Relaxed structures from a DFT study of the reaction I2* → 2 I* on Si-terminated MnP-type RhSi(011) (axes b < a < c) precovered with 8.8 Cl per nm²

They can include metastable forms and reference structures, such as a clean host or a free molecule. Learned potentials proposed many of the starting structures, and made any amorphous part.

A slab (Cl14Rh48Si48), relaxed in rev-vdW-DF2 with the first 48 atoms held:
110
Lattice="13.2151 0 0 -5.5688 11.9845 0 0 0 25" pbc="T T F"
Si 12.645 1.027 6
Si 5.431 1.414 6
Si 7.949 4.023 6
Si 0.735 4.41 6
Si 3.253 7.019 6
Si 9.255 7.406 6
Si -1.443 10.016 6
Si 4.559 10.403 6
Rh 10.353 0.718 6.726
Rh 1.421 2.201 6.726
Rh 5.657 3.714 6.726
Rh 9.94 5.197 6.726
Rh 0.961 6.71 6.726
Rh 5.244 8.194 6.726
Rh -3.735 9.707 6.726
Rh 0.548 11.19 6.726
Rh 3.475 0.243 6.992
Rh 7.711 1.756 6.992
Rh -1.221 3.239 6.992
Rh 3.015 4.752 6.992
Rh 7.298 6.235 6.992
Rh -1.681 7.748 6.992
Rh 2.602 9.231 6.992
Rh 6.838 10.744 6.992
Si 3.701 2.543 7.718
Si 9.702 2.93 7.718
Si -0.995 5.539 7.718
Si 5.006 5.926 7.718
Si 7.524 8.535 7.718
Si 0.31 8.922 7.718
Si 2.828 11.531 7.718
Si -4.386 11.918 7.718
Si 0.161 2.173 8.795
Si 6.162 2.559 8.795
Si 8.68 5.169 8.795
Si 1.466 5.556 8.795
Si 3.984 8.165 8.795
Si -3.23 8.552 8.795
Si -0.712 11.161 8.795
Si 5.289 11.548 8.795
Rh 6.848 0.35 9.521
Rh 11.084 1.863 9.521
Rh 2.152 3.346 9.521
Rh 6.388 4.859 9.521
Rh -2.544 6.343 9.521
Rh 1.692 7.856 9.521
Rh 5.975 9.339 9.521
Rh -3.004 10.852 9.521
Rh 8.448 2.953 9.746
Rh -0.449 4.416 9.742
Rh 4.228 1.393 9.76
Rh 3.752 5.935 9.79
Rh 8.059 7.398 9.781
Rh -0.942 8.927 9.791
Rh 3.365 10.395 9.795
Rh 7.563 11.91 9.755
Si 9.102 0.748 10.492
Si 1.951 1.065 10.499
Si 4.397 3.714 10.514
Si 10.481 4.068 10.475
Si -0.29 6.717 10.512
Si 5.783 7.056 10.519
Si 8.231 9.716 10.5
Si 1.091 10.072 10.518
Si 11.658 0.841 11.647
Si 0.919 3.395 11.64
Si 9.479 6.383 11.598
Si 2.241 6.821 11.609
Si 4.77 9.379 11.598
Si -2.438 9.783 11.592
Si 5.711 0.467 11.659
Si 6.935 3.756 11.653
Rh 7.743 1.583 12.248
Rh -1.388 3.146 12.193
Rh 3.374 0.105 12.271
Rh 2.913 4.592 12.294
Rh 7.173 6.079 12.285
Rh -1.773 7.568 12.298
Rh 2.475 9.101 12.337
Rh 6.772 10.573 12.259
Rh 0.721 1.136 12.447
Rh 4.151 11.569 12.446
Rh 4.976 2.633 12.465
Rh 9.223 4.15 12.475
Rh 0.302 5.629 12.489
Rh 4.525 7.142 12.503
Rh 8.832 8.605 12.479
Rh -0.184 10.136 12.463
Si 9.924 1.973 13.311
Si 2.709 2.247 13.297
Si 5.125 4.922 13.332
Si 0.424 7.973 13.345
Si 6.606 8.218 13.343
Si -4.251 10.934 13.293
Si 1.89 11.348 13.308
Si -1.907 5.188 13.358
Cl 5.519 10.94 14.349
Cl 1.677 4.95 14.386
Cl 8.048 5.082 14.377
Cl -3.018 7.941 14.387
Cl 3.362 8.139 14.414
Cl -1.35 11.125 14.362
Cl -4.436 11.044 15.347
Cl 10.066 1.931 15.368
Cl 2.828 2.121 15.357
Cl 5.043 4.846 15.394
Cl -1.827 5.116 15.416
Cl 0.313 8.005 15.405
Cl 6.665 8.118 15.404
Cl 1.819 11.474 15.367
